Computed values

Crystal, Space group, System, Method, Remark, Result
alpha-Ga2O3, -, interstitial Zn atom (Zn_i), DD-RSH-CAM, -, "distance from the Zn atom to its nearest neighbour, O (charge +2) 2.03 Å"
"MFM capacitor at V = 0 (film: Pca21 Hf0.5Zr0.5O2 (001), both electrodes: TiN (111) with Ti termination)", -, "8 cation planes thick, ordered alloy, rock-salt TiN strained to fit the film, abrupt single-domain model, polarization counted from cubic fluorite, with 1 O added for each outermost cation at its top interface", r2SCAN+rVV10, "not checked against measurements; a band edge is near the Fermi level in r2SCAN+rVV10, so carriers may spill into the film", difference between the polarities in the two interfaces' mean electron barrier (polarized up minus down) -0.39 eV
gas-phase reaction ZnCl(OAc) → ZnCl + OAc, -, -, PBE0-D3(BJ), not checked against measurements, bond dissociation enthalpy at 298 K 401.7 kJ/mol; reaction entropy at 298 K and 1 bar 166 J/(mol K)
gas-phase reaction MoOCl4 + Si(OOH)(OSiH3)3 → MoO(OOSi(OSiH3)3)Cl3 + HCl, -, second reactant: a molecular model of a hydroperoxide; surface modeled: silica, ωB97M-V//ωB97X-D3(BJ), not checked against measurements, "activation enthalpy at 298 K (from separated reactants, singlet path) 9.4 kJ/mol"
non-crystalline In–Ga–Zn oxide with [In]:[Ga]:[Zn] = 1:1:2, -, "O atom (bonded to 2 Ga and 1 Zn; 4.00 Å from the defect) at an O vacancy (charge +2; the missing O was bonded to 2 In and 2 Zn; nearest metals Zn at 1.7 Å, In at 2.6 Å, Ga at 3.0 Å, Zn at 3.1 Å and Zn at 3.2 Å)", LAK on r2SCAN geometries, such values missed their lab check; a learned potential made the glass; includes a lasting rearrangement of the glass, quadrupole coupling C_Q of ¹⁷O 5.23 MHz
amorphous HfO2 with 6.7×10¹⁴ OH/cm², -, "dimethylbis(methylcyclopentadienyl)hafnium adsorbed on a full inhibitor layer of bis(dimethylamino)dimethylsilane (bound by SiMe2(NMe2)2 + H* → SiC4H12N* + C2H7N; 1.7 per nm²), less one molecule per cell,, 1.19 nm² supercell", rev-vdW-DF2//r2SCAN+rVV10, not checked against measurements; one patch of a glass that a learned potential made, molecular adsorption energy (negative if bound) -1.15 eV
Al3 C5 Hf3, "P63/mmc, hexagonal", crystal structure from r2SCAN, HSE06, -, "product ρλ of resistivity and mean free path (constant mean free path, along a) 22.3 ×10⁻¹⁶ Ω m²; product ρλ of resistivity and mean free path (constant mean free path, along c) 1710 ×10⁻¹⁶ Ω m²; product ρλ of resistivity and mean free path (constant mean free path, from the conductivity's mean over directions) 33.2 ×10⁻¹⁶ Ω m²"
"hydroxylated α-Al2O3(0001), with 5.1 terminal OH and 5.1 bridging OH per nm²", -, "reaction O-H* + SiMe3(NMe2) → O-SiMe3* + HNMe2 (first ligand exchange), 1.37 nm² surface cell", transition-state theory on rev-vdW-DF2//r2SCAN+rVV10, r2SCAN+rVV10 missed its lab check on barriers, "log10 of the rate constant of crossing the barrier in s⁻¹ (from the adsorbed state, 100 °C) 3.1; log10 of the rate constant of crossing the barrier in s⁻¹ (from the adsorbed state, 200 °C) 5.1; log10 of the rate constant of crossing the barrier in s⁻¹ (from the adsorbed state, 300 °C) 6.4; log10 of the rate constant of crossing the barrier in s⁻¹ (from the adsorbed state, 400 °C) 7.3"
alpha-quartz SiO2, P3221, "P on O's site, charge 0, C1 symmetry", PBEsol at r2SCAN's lattice, -, mean distance from P to 2 Si neighbours (for the defect's P) 2.169 Å
monoclinic (P21/c) Hf0.5Zr0.5O2 with Ge on 6.25% of the cation sites, -, "clamped to the polar phase's (111) plane at +3% biaxial strain, in its own lowest orientation, one quasi-random Hf15Zr15Ge2O64 cell", r2SCAN+rVV10, not checked against measurements, "mean static permittivity (at fixed strain) 20.0; static permittivity normal to the film (at fixed strain, with its long axis at about 55° to the film's normal, its twofold axis at about 55° to the film's normal and the normal within its obtuse angle) 19.8; mean optical permittivity 4.82; lowest principal static permittivity (at fixed strain) 16.5; middle principal static permittivity (at fixed strain) 20.6; highest principal static permittivity (at fixed strain) 23.0"
a Ge dangling bond (backed by two Ge and one O) near the interface of Al2O3 on Ge(001), -, "0.3 Å into the Ge from interface 2, the lower (001) face of Ge against Al2O3, total charge 0, reaction: Ge• + H2 → Ge-H + H", HSE06, "one path at one site in one model; the released atom ends up bonded, not free; an end point may not be fully relaxed; more than one step, with one saddle converged; not checked against measurements", energy of the transition state relative to the neutral dangling bond alone and H2 in the gas 1.31 eV
O vacancy with added H near the amorphous HfO2/amorphous In2O3 interface, -, 2.4 Å into the a-In2O3 from interface 1, HISS, one site in one model; a lower structure may be missing; the passivant doesn't stay bonded at the defect; includes a wider rearrangement of the stack; not checked against measurements, binding energy (positive if bound) relative to a free H atom (Fermi level at the VBM of amorphous In2O3) 5.64 eV; binding energy (positive if bound) relative to a free H atom (Fermi level at mid-gap of amorphous In2O3) 4.16 eV; binding energy (positive if bound) relative to a free H atom (Fermi level at the CBM of amorphous In2O3) 2.68 eV
self-trapped holes (a peroxide at charge +2) in amorphous In-Ga-Zn oxide (In:Ga:Zn = 1:2:1), -, "on atoms within a few Å of an O site at the top of the valence band, originally bonded to Ga at 1.78 Å, Zn at 1.96 Å, In at 2.02 Å, Fermi level at the conduction band minimum, against the perfect film", HSE06 (relaxed in HSE06), "a learned potential made the glass; not checked against measurements, and a related check on crystals missed; one site in one model", formation energy (charge +1) 2.06 eV
Al1 Pt1, "P213, cubic", "freestanding 1.13 nm (111) film, asymmetric slab of 16 atomic layers, Pt-terminated top surface cut 0.87 Å above the next Al layer, T = 300 K, transport along [10-1]", PBEsol + non-self-consistent spin-orbit coupling on rescaled r2SCAN geometries, not checked against measurements, ballistic conductance per width 2.91 G₀/nm; ballistic conductance per cross-sectional area 0.200 ×10¹⁵ S/m²; ratio to the bulk's ballistic conductance per area 1.00; ratio to the bulk's conductivity (at the same constant relaxation time) 0.570
Cu2O(100) with 5.6 bridging OH/nm² (model of native copper oxide), -, "reaction C6H11O* + H2O → C6H12O + OH* at a full inhibitor layer of 3-hexyne (bound by hexyne + H* → C6H11*; 2.8 per nm²), 1.43 nm² supercell", optB88-vdW//r2SCAN+rVV10, r2SCAN+rVV10 missed its lab check on layers' densities and losses; the reference surface relaxed to a lower form, transition-state energy (relative to the separated reactants) 0.38 eV; reaction energy (from the separated reactants to the adsorbed products) 0.20 eV; reaction energy (from the separated reactants to the separated products) 0.50 eV; desorption energy of the gaseous product 0.30 eV
"hydroxylated monoclinic ZrO2(-111), with 4.5 bridging OH per nm²", -, "reaction O-H* + Ru(tmm)(CO)3 → O-Ru(CO)3(tmm·H)* (Ru(tmm)(CO)3 = tricarbonyl(trimethylenemethane)ruthenium) at a full inhibitor layer of aniline (bound by aniline + OH* → C6H6N* + H2O; 2.3 per nm²), less one molecule per cell,, 1.33 nm² cell", ωB97M-V//r2SCAN+rVV10, not checked against measurements; other bonds change too, "transition-state energy (relative to the separated reactants) 0.28 eV; activation barrier (from the adsorbed state) 1.35 eV; shift of the transition-state energy by the inhibitor (inhibited less uninhibited surface, each at its best site) -0.16 eV; reaction energy (from the separated reactants to the adsorbed products) -0.15 eV"
non-crystalline In–Ga–Zn oxide with [In]:[Ga]:[Zn] = 4:2:3, -, "Zn atom (bonded to 4 O at 1.94 to 2.06 Å), defect-free quenched configuration #6", r2SCAN with semicore states, such values missed their lab check; a learned potential made the glass, quadrupole coupling C_Q of ⁶⁷Zn -21.3 MHz
amorphous InGaZnO4 of low density (5.53 g/cm³), -, "Zn atom (bonded to 3 O; to 4 O without the defect; 2.57 Å from the defect) at an O vacancy holding one H (charge -1; as H on metal; the missing O was bonded to 1 Ga and 2 Zn; nearest metals Ga at 1.8 Å, Zn at 2.1 Å, Zn at 2.6 Å, In at 2.9 Å and Ga at 3.1 Å)", HSE06 on r2SCAN geometries, "such values missed their lab check; a learned potential made the glass; the structure isn't a minimum in HSE06; it may ionize in a larger cell; metals trap two of the electrons, and in HSE06 such forms are almost never as stable as charge +1; includes a lasting rearrangement of the glass", quadrupole coupling C_Q of ⁶⁷Zn 50.3 MHz
dissociation of HCS⁻ into CH⁻ and S in the gas phase, -, -, ωB97M-V//ωB97X-D3(BJ), not checked against measurements, dissociation energy at 0 K 5.70 eV
2H-WS2, -, "interstitial H atom (H_i), 2H polytype, at the measured lattice, charge +1, atom: S with 3 W at 2.40 to 2.44 Å, 2.4 Å from the defect", HSE06 ΔSCF on r2SCAN geometries, "such values missed their lab check, which had only other elements", core-level S 2p binding-energy shift (relative to the perfect crystal) 0.54 eV
Si-terminated fluorite NiSi2(111) / 4 atomic planes of bcc Ta(110) / Si-terminated fluorite NiSi2(111) junction, -, "layers given from bottom to top, coincidence supercell of 5:8:5 surface cells, strain ≤ 1.2%, close-packed directions rotated by 25° then 25° from one crystal to the next, both leads in the same orientation", LAK + Landauer transport, the same calculation in r2SCAN missed its lab check on sharp joins of pure metals; an idealized interface, specific resistance 4.22 fΩ m²; mean electron reflection probability 70.2 %; Landauer conductance per area 0.1665 ×10¹⁵ S/m²
AlN(0001) with 0.75 ML NH2 + 0.25 ML NH3 on the surface Al atoms, -, "reaction Ru(acac)2(CO)2 → Ru(acac)2(CO)* + CO (Ru(acac)2(CO)2 = bis(acetylacetonato)dicarbonylruthenium), 1.00 nm² supercell", HSE06-D3(BJ)//r2SCAN+rVV10, r2SCAN+rVV10 missed its lab check on barriers; the polar slab has an unscreened field, transition-state energy (relative to the separated reactants) 1.07 eV
gas-phase dissociative ionization e⁻ + PdCpF → PdCp⁺ + F + 2 e⁻, -, -, ωB97M-V//ωB97X-D3(BJ), not checked against measurements; a ground state's spin is unsure, thermochemical threshold energy at 0 K 10.56 eV
dissociative electron attachment to gas-phase InH(NH2)2 producing InH(NH2)⁻ and NH2, -, -, ωB97M-V//ωB97X-D3(BJ), not checked against measurements; a structure keeps a stray imaginary mode, thermochemical threshold energy at 0 K 1.67 eV
"Cu_3 on Si(111):CH3, one CH3 per outermost Si atom", -, most stable three-dimensional or standing geometry, r2SCAN+rVV10, may include a change of the surface itself, shortest Cu-Cu distance within the cluster 2.27 Å; shortest distance to a surface H atom 1.88 Å; net Bader charge on the cluster 0.00 e; net Hirshfeld spin moment on the cluster 0.9 μB; adhesion energy against the free cluster frozen in this shape (positive if bound) 1.01 eV
CsCl-type OsAl, -, crystal structure from r2SCAN, PBEsol + Boltzmann transport with a constant relaxation time, the same calculation in r2SCAN missed its lab check on Hall coefficients for a constant mean free path, ordinary weak-field Hall coefficient at 295 K (negative if electron-like) 1.49 ×10⁻¹⁰ m³/C
gaseous CH3CF2, -, "name: 1,1-difluoroethyl radical", CCSD(T)//ωB97X-D3(BJ), not checked against measurements, vertical ionization energy 9.21 eV; anion vertical detachment energy 1.68 eV
TiN, Fm-3m, "in uniaxial strain normal to (111), lateral lattice held", r2SCAN, past the first instability in r2SCAN, strain energy (at 51% tensile strain) 2261.9 meV/atom
InGaZnO4 in the R3m structure with 25% W occupancy of the Zn positions (dopant density 3.1×10²¹ cm⁻³), -, "host crystal with unmixed Ga and Zn layers at its undoped r2SCAN lattice constants, regularly spaced neutral dopants on sites with mirror symmetry only, without spin-orbit effects", HSE06 on r2SCAN geometries, "not checked against measurements; another form is close in energy, and other methods may prefer it", shift of the conduction band edge on doping (aligned at the host's cores) -0.547 eV; spectral weight kept by the conduction band edge 62 %; share of the conduction band edge on W 17 %; spin splitting of the conduction band edge (minority minus majority) 0.426 eV
clean NiSi(010) surface (indexed in Pnma with b as the shortest axis), -, "N atom (in H7NSi3; bonded to 3 Si, and to Si of the surface) of reacted trisilylamine (split into H7NSi3 (on Ni and Si), H (on Si) and H (on Ni)), adsorption density 0.89 nm⁻²", PBEsol ΔSCF on r2SCAN+rVV10 geometries, "not checked against measurements; the thin slab distorts; the surface is metastable, as it has a lower form; other products may be lower", "core-level N 1s binding-energy shift (relative to N bonded to 3 Si in gaseous SiH3(NSi2H6), after adding the adsorbate-free surface's work function) -0.75 eV"
gas-phase ion-pair formation e⁻ + SbHMe2 → SbHMe⁺ + CH3⁻ + e⁻, -, -, ωB97M-V//ωB97X-D3(BJ), not checked against measurements, thermochemical threshold energy at 0 K 10.39 eV
an extra Sb atom in hydrogenated amorphous silicon nitride (SiN:H) with 20% H, -, "charge +1, Fermi level at mid-gap, mean over cells' lowest sites", r2SCAN+rVV10 on r2SCAN geometries, not checked against measurements; the glass is a bond-switching model; the guest binds to a flaw of the glass in some cells, solution energy (against bulk Sb) 2.27 eV; solution energy (against a free Sb atom) -0.52 eV